ωB97M-V//r2SCAN+rVV10 gives the reaction Zn* + TiCl4(g) → [1 Ti in Zn's place, with 2 Cl adsorbed]* + ZnCl2(g) at a top Zn atom (originally bonded to 3 O) on bare (10-10) surface of wurtzite ZnO (1.34 nm² cell) (remark: not checked against measurements) a ΔE of the conversion reaction of -2.93 eV.